Computed values

| formula | system | method | remark | van der Waals footprint of the molecules as a fraction of the surface area | maximum pinhole diameter [Å] | mean molecular height above the surface, measured to the topmost atom [Å] |
|---|---|---|---|---|---|---|
| methylated amorphous SiO2 (a model of SiOCH), with 2.8 Si-CH3 and 1.4 OH per nm² | full inhibitor layer of methoxytrimethylsilane (bound by SiMe3(OMe) + H* → SiC3H9* + CH4O), 1.45 nm² cell, 0.7 molecules per nm² | r²SCAN+rVV10 | another form might fill its gaps; one patch of a glass that a learned potential made; the slab may have a lower form; this layer may not form | 0.22 | 9.9 | 3.5 |
| amorphous HfO2 with 6.7×10¹⁴ OH/cm² | inhibitor layer of (dimethylamino)trimethylsilane (bound by SiMe3(NMe2) + H* → SiC3H9* + C2H7N), surface cell area 1.19 nm², 0.8 molecules nm⁻² | r²SCAN+rVV10 | one patch of a glass that a learned potential made; sensitive to the site | 0.25 | 9.0 | 3.9 |
| Ru (0001), bare | inhibitor layer of butyltrihydroxysilane (bound by Si(nBu)(OH)3 → SiC4H11O3* + ½ H2), surface cell area 1.57 nm², 0.6 molecules nm⁻² | r²SCAN+rVV10 | - | 0.27 | 8.8 | 4.6 |
| amorphous Si3N4 with 4.3 NH2 and 4.3 NH per nm² | inhibitor layer of methanesulfonic acid (bound by MeSO3H + NH2* → CH3SO3* + NH3), 1.16 nm² cell, 0.9 molecules per nm² | r²SCAN+rVV10 | one patch of a glass that a learned potential made; the slab has a lower form | 0.19 | 9.3 | 2.6 |
| Cu (111), bare | inhibitor layer of octylphosphonic acid (bound by OctPO3H2 → PC8H18O3* + ½ H2), surface cell area 1.48 nm², 0.7 molecules nm⁻² | r²SCAN+rVV10 | - | 0.41 | 8.1 | 4.5 |